Calculated properties

MoS<sub>3</sub>Se<sub>3</sub>W<sub>2</sub>, freestanding sheet, +3.6% in-plane uniaxial strain perpendicular to the shortest lattice vector by HSE06@PBE (remark: doubtful) => electron affinity 3.60 eV
VGe2Sb in R3m by r2SCAN+rVV10 => density of states within about 0.2 eV of the Fermi level 0.753 states/eV per atom, mean Fermi velocity 2.537 10⁵ m/s
Br<sub>2</sub>PPbSc in P-6m2, at p = 4.5 GPa by HSEsol => theoretical band gap 1.03 eV
CoSi<sub>2</sub>Zr in P4/mmm by DFT-LDA => density of states within about 0.2 eV of the Fermi level 0.640 states/eV per atom, mean Fermi velocity 3.890 10⁵ m/s
CrO<sub>9</sub>W<sub>2</sub> in Cmmm by PET-OMat-S (machine-learned potential) => volume 15.1 Å³ per atom
Ge<sub>2</sub>HfO<sub>8</sub>Si in Cmmm by DFT (PBE) (remark: doubtful: it includes the strain energy of another functional's geometry) => energy of formation -2.25 eV per atom
PtCu3 in C2/m, +6.75% shear strain between [100] and [010] by DFT (PBEsol) => density of states within about 0.2 eV of the Fermi level 0.360 states/eV per atom, mean Fermi velocity 6.676 10⁵ m/s, energy relative to the unstrained cell 10.44 meV/atom, shear stress 4.082 GPa
hcp Re in P63/mmc, +0.75% biaxial strain in the (0001) plane by DFT-LDA => theoretical band gap 0.00 eV [expt.: unstrained Re (P63/mmc): band gap = 0 eV (a metal, no gap)]
MoS<sub>2</sub>Se<sub>2</sub>W in P3m1, under uniaxial strain of +2% in the [11-20] direction by PET-OMAD-S+D3(BJ) (machine-learned potential) => energy relative to the unstrained cell 4.329 meV/atom, uniaxial stress, positive in tension 3.986 GPa
C<sub>2</sub>SiZr in R3m, under uniaxial strain of +0.75% in the [0001] direction by r2SCAN meta-GGA => lattice constant a 3.302 Å, lattice constant c 17.03 Å, density 4.441 g/cm³, mean distance to the nearest neighbour 1.978 Å, shortest distance from Zr to its first shell of neighbours 2.120 Å, longest distance from Zr to its first shell of neighbours 2.269 Å
Co<sub>3</sub>MoNb<sub>3</sub>Ru<sub>5</sub> in Pmm2, under uniaxial strain of -1% in the [001] direction by DFT-LDA => density of states within about 0.4 eV of the Fermi level 1.041 states/eV per atom, energy relative to the unstrained cell 1.058 meV/atom, uniaxial stress, positive in tension -1.943 GPa
AlTaTe<sub>4</sub> in P-6m2 by PBE+D3(BJ) => volume 25.8 Å³ per atom
CaO<sub>8</sub>Sc<sub>2</sub>Si<sub>2</sub> in P-3c1, fixed CaGa<sub>2</sub>Si<sub>2</sub>O<sub>8</sub> cell by PBEsol0 => theoretical band gap 7.21 eV
LaNi<sub>2</sub>PbS<sub>6</sub> in Fm-3m by PET-OMat-S (machine-learned potential) => shear modulus (Hill average) 11.80 GPa, Young's modulus (Hill average) 33.85 GPa, elastic constant C11 122.4 GPa, elastic constant C12 67.53 GPa, elastic constant C44 6.16 GPa, Poisson's ratio (Hill average) 0.434
TaWN2 in Pmm2, -1.5% biaxial strain in the (001) plane by r2SCAN meta-GGA => volume 10.3 Å³ per atom
Ba<sub>2</sub>O<sub>6</sub>TiZr in P4/mmm, at p = 12 GPa by HSE03 => theoretical smallest direct gap 3.793 eV